With rev-vdW-DF2, we obtain for CH3C(C)CHC(CH3)CH2O_ads on ruthenium (0001) a smallest bond length between C of the adsorbate and Ru of the surface of 2.00 Å, a smallest bond length between O of the adsorbate and Ru of the surface of 2.10 Å, a longest carbon-carbon bond length in the adsorbate of 1.53 Å and a length of the C–O bond in the adsorbed state of 1.43 Å.